Computed values

optB88-vdW run on trigonal KLuSe₂ [P3̄m1] finished: heat of formation = -1.8 eV per atom
HSE06 run on monoclinic Al₂B₂N₂SbAs [Cm] finished: heat of formation = -0.4 eV per atom
optB88-vdW run on trigonal SnCSi [P3m1] finished: heat of formation = 0.6 eV per atom
HSE06+D3(BJ) run on trigonal Ti₃S₂Se₂Te₂ [P3m1] finished: heat of formation = -1.2 eV per atom
HSE06 run on hexagonal Mo₃Rh₂Ni [P6̄m2] finished: heat of formation = 0.1 eV per atom
PBEsol run on orthorhombic tungsten triselenide (WSe₃) [Pbcm] finished: heat of formation = 0.2 eV per atom
WC run on Cu3InC [Pm-3m] finished: heat of formation = 0.4 eV per atom
r2SCAN+rVV10 run on trigonal In₂AlNSb₂ [P3m1] finished: heat of formation = 0.0 eV per atom
TM run on hexagonal sodium phosphide [P6₃/mmc] finished: heat of formation = -0.3 eV per atom; vs measured: formation enthalpy = -32 kcal/mol, or -0.347 eV/atom (Na3As type)
PBEsol run on TiCo2Al2 [I4/mmm] finished: heat of formation = -0.3 eV per atom
WC run on orthorhombic WMo₂Al [Ama2] (remark: doubtful: it includes the strain energy of another functional's geometry) finished: heat of formation = -0.2 eV per atom
N12 run on tetragonal ZrAu₄Zn₃ [P4/mmm] finished: heat of formation = -0.3 eV per atom
OFR2 run on tetragonal Y₂TaVO₈ [I4̄m2] finished: heat of formation = -3.2 eV per atom
optB86b-vdW run on InAsO2 [R-3m] finished: heat of formation = -1.2 eV per atom
LDA run on rhombohedral NbAgCoNi₃ [R3m] finished: heat of formation = -0.2 eV per atom
PBEsol run on monoclinic ordered Sr₀.₅Ca₁.₅CdO₃ [C2] finished: heat of formation = -2.4 eV per atom
MACE-MPA-0 (machine-learned potential) run on rhombohedral CuSnGe₂O₆ [R3] (remark: doubtful: it includes the strain energy of another functional's geometry) finished: heat of formation = -1.4 eV per atom
WC run on cubic Y₆Al₂N [Fm3̄m] (remark: doubtful: it includes the strain energy of another functional's geometry) finished: heat of formation = -0.7 eV per atom
LDA run on orthorhombic Li₃Cu [Pmm2] finished: heat of formation = 0.0 eV per atom
LAK run on tetragonal ordered Mg₀.₅Cd₀.₅S [P4̄m2] finished: heat of formation = -1.3 eV per atom
PBEsol run on monoclinic In₃AlNSb₃ [Cm] finished: heat of formation = -0.1 eV per atom
r2SCAN run on tetragonal La₂InGe [P4/mmm] finished: heat of formation = -0.7 eV per atom
r2SCAN run on cubic La₂Rh [Fm3̄m] finished: heat of formation = -0.5 eV per atom
SCAN+rVV10 run on cubic ordered Ba₀.₅Sr₀.₅FeO₃ [Fm3̄m] finished: heat of formation = -2.4 eV per atom
optB86b-vdW run on rhombohedral ordered CdS₀.₂Se₀.₈ [R3m] (remark: doubtful: it includes the strain energy of another functional's geometry) finished: heat of formation = -0.6 eV per atom
r2SCAN+D4 run on monoclinic AgInGa₄Te₂S₂Se₄ [P2] finished: heat of formation = -0.6 eV per atom
SevenNet-l3i5 (machine-learned potential) run on SrCu2Al3 [P6/mmm] finished: heat of formation = -0.3 eV per atom
vdW-DF3-opt2 run on tetragonal YPdZnSi₂ [I4̄m2] (remark: doubtful: it includes the strain energy of another functional's geometry) finished: heat of formation = -0.7 eV per atom
SevenNet-l3i5+D3(BJ) (machine-learned potential) run on ZnPb3Te4 [P-43m] finished: heat of formation = -0.2 eV per atom
SCAN run on rhombohedral BaNiCu₂ [R3̄m] finished: heat of formation = 0.0 eV per atom
LDA run on tetragonal strontium thioaluminate (SrAl₂S₄) [I422] finished: heat of formation = -1.6 eV per atom
revTPSS run on SnGe3 [Cmcm] (remark: doubtful: it includes the strain energy of another functional's geometry) finished: heat of formation = 0.0 eV per atom